| compound | symmetry | method | result |
|---|---|---|---|
| tetragonal AuPt6V | P4/mmm, #123 | r2SCAN | EFG Vzz (Au) 5.90 ×10²¹ V/m²; EFG asymmetry parameter η at the Au site 0.00 |
| La2PtZn3Al4 | P-4m2 | r2SCAN | EFG Vzz (Pt) -13.2 ×10²¹ V/m²; EFG asymmetry parameter η at the Pt site 0.00 |
| trigonal Cs3H8Hg2Na | P-3m1, #164 | r2SCAN | EFG Vzz (Hg) -21.1 ×10²¹ V/m²; EFG asymmetry parameter η at the Hg site 0.00 |
| orthorhombic Pt2SnSr2 | Immm, #71 | r2SCAN | EFG Vzz (Pt) 28.8 ×10²¹ V/m²; EFG asymmetry parameter η at the Pt site 0.85 |
| tetragonal AuCuI6K2 | I4/mmm, #139 | r²SCAN+rVV10 | EFG Vzz (Au) 7.91 ×10²¹ V/m²; EFG asymmetry parameter η at the Au site 0.00; size of the Au NMR quadrupolar coupling CQ 105 MHz; highest pure quadrupole resonance frequency of gold 52.3 MHz |
| orthorhombic AuKO2 | Pmmm, #47 | r2SCAN | EFG Vzz (Au) -11.2 ×10²¹ V/m²; EFG asymmetry parameter η at the Au site 0.06; size of the Au NMR quadrupolar coupling CQ 148 MHz; highest pure quadrupole resonance frequency of gold 74.2 MHz |
| monoclinic Ni2SY6 | P21/c, #14 | r2SCAN | EFG Vzz (Ni) 5.97 ×10²¹ V/m²; EFG asymmetry parameter η at the Ni site 0.83; size of the Ni NMR quadrupolar coupling CQ 23.4 MHz; highest pure quadrupole resonance frequency of nickel 13.0 MHz; EFG Vzz (S) -1.08 ×10²¹ V/m²; EFG asymmetry parameter η at the S site 0.17 |
| tetragonal CaPd8Pt4 | I4/mmm, #139 | r2SCAN | EFG Vzz (Pt) 2.50 ×10²¹ V/m²; EFG asymmetry parameter η at the Pt site 0.13 |
| tetragonal Ag2PtY | I4/mmm, #139 | r2SCAN | EFG Vzz (Pt) -30.8 ×10²¹ V/m²; EFG asymmetry parameter η at the Pt site 0.00 |
| tetragonal HgMgP4Sn2 | I-4, #82 | r²SCAN+rVV10 | EFG Vzz (Hg) 3.26 ×10²¹ V/m²; EFG asymmetry parameter η at the Hg site 0.00 |
| hexagonal IrSb2Y6 | P-62m, #189 | r²SCAN+rVV10 | EFG Vzz (Ir) 22.3 ×10²¹ V/m²; EFG asymmetry parameter η at the Ir site 0.00; size of the Ir NMR quadrupolar coupling CQ 440 MHz; highest pure quadrupole resonance frequency of iridium 220 MHz |
| LaPdAuSn | P63mc | r2SCAN | EFG Vzz (Au) 6.26 ×10²¹ V/m²; EFG asymmetry parameter η at the Au site 0.00; size of the Au NMR quadrupolar coupling CQ 82.8 MHz; highest pure quadrupole resonance frequency of gold 41.4 MHz |
| tetragonal HgLiRbSe2 | I-4m2, #119 | r²SCAN+rVV10 | EFG Vzz (Rb) 0.065 ×10²¹ V/m²; size of the Rb NMR quadrupolar coupling CQ 0.209 MHz; highest pure quadrupole resonance frequency of rubidium 0.105 MHz |
| tetragonal FeNiPt2 | P4/mmm, #123 | r2SCAN | EFG Vzz (Pt) 8.71 ×10²¹ V/m²; EFG asymmetry parameter η at the Pt site 0.00 |
| trigonal Cu2Ir | P-3m1, #164 | r2SCAN | EFG Vzz (Ir) 11.9 ×10²¹ V/m²; EFG asymmetry parameter η at the Ir site 0.00; size of the Ir NMR quadrupolar coupling CQ 235 MHz; highest pure quadrupole resonance frequency of iridium 117 MHz |
| tetragonal AuNiZn6 | P4/mmm, #123 | r2SCAN | EFG Vzz (Au) 0.46 ×10²¹ V/m²; EFG asymmetry parameter η at the Au site 0.00; size of the Au NMR quadrupolar coupling CQ 6.11 MHz; highest pure quadrupole resonance frequency of gold 3.05 MHz |